* STeW (space group No. 187), at 3 GPa: PET-MAD-S 1.6+D3(BJ) (machine-learned potential) cell volume per atom 20.2 A^3/atom
* Al2SSe (space group No. 156), P3m1 order with 33% unlike pairs: rSCAN (remark: doubtful: it includes the strain energy of another functional's geometry) total energy with respect to the P-6m2 configuration with 33% unlike-atom pairs 0.200 meV per atom
* NbS3SeW (space group No. 156), on the lattice of WVS3Se: PBE+D3(BJ) density of states within about 0.2 eV of the Fermi energy 0.483 states/eV per atom
* Cu2LaSb4Y (space group No. 99), +2.4% uniaxial strain along [100]: DFT (LDA) density of states within about 0.2 eV of the Fermi energy 0.331 states/eV per atom, E(ε) − E(0) 3.528 meV per atom, axial stress under uniaxial loading (tensile positive) 1.966 GPa
* BiSbTe3, two-dimensional (2D) nanosheet, +1.5% biaxial strain in its plane: HSE06@PBE ionization energy 5.40 eV
* AlAs4GaIn2 (space group No. 25): DFT-PBEsol cell volume per atom 25.4 A^3/atom
* Ga2InO6Y (space group No. 146): MACE-MPA-0 (machine-learned potential) cell volume per atom 12.0 A^3/atom
* PbSn (space group I-4m2): DFT-PBE cell volume per atom 30.6 A^3/atom
* HfO6TaTi (space group No. 44): LAK largest local magnetic moment (spin contribution) 0.898 Bohr magnetons
* Hf2ZrTiN4 (space group Cm), +3% biaxial strain in the (010) plane: DFT-PBEsol (remark: doubtful) E(ε) − E(0) 31.50 meV per atom
* O4TiW (space group No. 12), -1% biaxial strain in the (001) plane: DFT-PBE maximum distance from Ti to its first-shell neighbors 1.974 Å, out-of-plane strain ε_⊥ for the (001) orientation 0.546 %
* NbO5V (space group No. 8), +4.5% shear strain between [010] and [100]: DFT-PBE (remark: doubtful) orientationally averaged effective hole mass (harmonic average) 2.188 m₀
* C2PbSi (space group No. 160): optB88-vdW cell volume per atom 14.7 A^3/atom
* C5NbTa2W2 (space group No. 12), +0.75% uniaxial strain along [001]: DFT-PBEsol density of states within about 0.2 eV of the Fermi energy 0.395 states/eV per atom, E(ε) − E(0) 0.679 meV per atom, axial stress under uniaxial loading (tensile positive) 3.134 GPa
* SnPbSSe (space group R3m): rSCAN (remark: doubtful: it includes the strain energy of another functional's geometry) E_f -0.53 eV per atom
* La2GeBr2, sheet, +2.4% biaxial strain in its plane: TPSS EA 4.14 eV